First-principles data

Q: What does r2SCAN meta-GGA give for orthorhombic Ag$_{2}$PdSe (space group No. 63) (-1.5% biaxial strain parallel to (001))?
A: The maximum first-shell bond length around palladium is 2.432 angstrom and the ε$_{⊥}$ (normal to the (001) plane) is 2.358 %.